Calculations on monoclinic Cu₂Rh [Cm] with r²SCAN yield a resistivity times mean free path along worst axis of 34.6 ×10⁻¹⁶ Ω m².
Calculations on orthorhombic Ag₆CuMg₅ [Immm] with r²SCAN yield a resistivity times mean free path along worst axis of 12.3 ×10⁻¹⁶ Ω m².
With r2SCAN+U+rVV10, we obtain for monoclinic NiCuI₄ [C2] a resistivity times mean free path along worst axis of 38.3 ×10⁻¹⁶ Ω m² and a spin polarisation of current of 68 %.
With r²SCAN, we obtain for orthorhombic GaZn₂La [Amm2] a resistivity times mean free path along worst axis of 35.0 ×10⁻¹⁶ Ω m².
Calculations on hexagonal Ga₄MgBa [P6/mmm] with r²SCAN yield a resistivity times mean free path along worst axis of 27.1 ×10⁻¹⁶ Ω m².
Calculations on monoclinic AlCuSc₄ [Cm] with r²SCAN yield a resistivity times mean free path along worst axis of 64.2 ×10⁻¹⁶ Ω m² and a spin polarisation of current of -4 %.
Calculations on Ti2Mn4Al3C3 [C2/c] with r²SCAN yield a resistivity times mean free path along worst axis of 64.2 ×10⁻¹⁶ Ω m².
With r²SCAN, we obtain for rhombohedral GaIr₂Y₄ [R3̄m] a resistivity times mean free path along worst axis of 18.8 ×10⁻¹⁶ Ω m².